DFT results

Q: What does HSE06 give for a Si atom (bonded to 4 O at 1.61 to 1.64 Å; 4.0 Å into the amorphous SiO2 from the interface) in a stack of SiO2 on 3C-SiC(001) (remark: one small model of the interface)?
A: The net charge on Si from ground-state IAO population analysis is 1.85 e.

Task: estimate the HSE06 result for a Si atom (bonded to 1 H at 1.47 Å and 3 O at 1.61 to 1.63 Å; 3.6 Å into the amorphous SiO2 from the interface) in a stack of SiO2 on Si(001) under 1.5% biaxial compression (remark: one small model of the interface).
Answer: net charge on Si from ground-state IAO population analysis 1.59 e